Q: What does r²SCAN shifted to the HSE06 gap give for SrCa₂WN₄ [Pmn2₁, no. 31]?
A: The static refractive index n(0) is 2.21, the high-frequency dielectric constant ε_∞ is 4.87, the index of refraction n for 589 nm light is 2.30, the optical birefringence (λ → ∞) is 0.021, the Δn at 589 nm is 0.027 and the Abbe coefficient is 18.

Q: What does r²SCAN shifted to the HSE06 gap give for NaC₂O₂ [P2₁/c, no. 14]?
A: The static refractive index n(0) is 1.77, the high-frequency dielectric constant ε_∞ is 3.12, the index of refraction n for 589 nm light is 1.82, the optical birefringence (λ → ∞) is 0.383, the Δn at 589 nm is 0.435 and the Abbe coefficient is 17.

Q: What does r²SCAN+rVV10 shifted to the HSE06 gap give for K₃Sr₂USe₆ [C2/m, no. 12]?
A: The static refractive index n(0) is 2.19, the high-frequency dielectric constant ε_∞ is 4.79, the index of refraction n for 589 nm light is 2.36, the optical birefringence (λ → ∞) is 0.075, the Δn at 589 nm is 0.114 and the direct-transition absorption onset at α = 1 × 10⁴ cm⁻¹ is 2.61 eV.

Q: What does r²SCAN shifted to the HSE06 gap give for Li3IO4 [Pmn21]?
A: The static refractive index n(0) is 1.84, the high-frequency dielectric constant ε_∞ is 3.38, the index of refraction n for 589 nm light is 1.88, the optical birefringence (λ → ∞) is 0.213, the Δn at 589 nm is 0.237 and the Abbe coefficient is 25.

Q: What does r²SCAN+rVV10 shifted to the HSE06 gap give for NaBaSbSe₃ [P2₁/c, no. 14]?
A: The static refractive index n(0) is 2.51, the high-frequency dielectric constant ε_∞ is 6.31, the index of refraction n for 589 nm light is 2.83, the optical birefringence (λ → ∞) is 0.227, the Δn at 589 nm is 0.400 and the direct-transition absorption onset at α = 1 × 10⁴ cm⁻¹ is 2.29 eV.

Task: estimate the r²SCAN+rVV10 shifted to the HSE06 gap result for C₁₃H₄O₂S₅ [P1̄, no. 2].
Answer: static refractive index n(0) 2.19, high-frequency dielectric constant ε_∞ 4.79, index of refraction n for 589 nm light 2.37, optical birefringence (λ → ∞) 0.538, Δn at 589 nm 0.757 and direct-transition absorption onset at α = 1 × 10⁴ cm⁻¹ 1.65 eV

Q: What does r²SCAN+rVV10 shifted to the HSE06 gap give for Na₄CeAc₃S₈ [R3̄m, no. 166]?
A: The static refractive index n(0) is 2.02, the high-frequency dielectric constant ε_∞ is 4.08, the index of refraction n for 589 nm light is 2.07, the optical birefringence (λ → ∞) is 0.085, the Δn at 589 nm is 0.094 and the Abbe coefficient is 29.

Task: estimate the r²SCAN+rVV10 shifted to the HSE06 gap result for Cs₃InSb₂ [Ibam, no. 72].
Answer: static refractive index n(0) 2.72, high-frequency dielectric constant ε_∞ 7.38, index of refraction n for 589 nm light 3.14, optical birefringence (λ → ∞) 0.180, Δn at 589 nm 0.627 and direct-transition absorption onset at α = 1 × 10⁴ cm⁻¹ 1.48 eV

Q: What does r²SCAN+rVV10 shifted to the HSE06 gap give for C3H3NOS2 [P21/c]?
A: The static refractive index n(0) is 1.92, the high-frequency dielectric constant ε_∞ is 3.67, the index of refraction n for 589 nm light is 2.00, the optical birefringence (λ → ∞) is 0.466, the Δn at 589 nm is 0.575 and the Abbe coefficient is 13.

Task: estimate the r²SCAN shifted to the HSE06 gap result for Y₂O₂Te [P6₃/mmc, no. 194].
Answer: static refractive index n(0) 2.44, high-frequency dielectric constant ε_∞ 5.94, index of refraction n for 589 nm light 2.60, optical birefringence (λ → ∞) 0.096, Δn at 589 nm 0.070 and direct-transition absorption onset at α = 1 × 10⁴ cm⁻¹ 2.32 eV

Q: What does r²SCAN+rVV10 shifted to the HSE06 gap give for SnSe5 [C2/m]?
A: The static refractive index n(0) is 4.04, the high-frequency dielectric constant ε_∞ is 16.3, the index of refraction n for 589 nm light is 5.66, the optical birefringence (λ → ∞) is 0.488, the Δn at 589 nm is 0.976 and the direct-transition absorption onset at α = 1 × 10⁴ cm⁻¹ is 1.54 eV.

Q: What does r²SCAN+rVV10 shifted to the HSE06 gap give for Cs₂HgTl₂Te₂ [C2/m, no. 12]?
A: The static refractive index n(0) is 2.86, the high-frequency dielectric constant ε_∞ is 8.15, the index of refraction n for 589 nm light is 3.74, the optical birefringence (λ → ∞) is 0.580, the Δn at 589 nm is 1.299 and the direct-transition absorption onset at α = 1 × 10⁴ cm⁻¹ is 1.46 eV.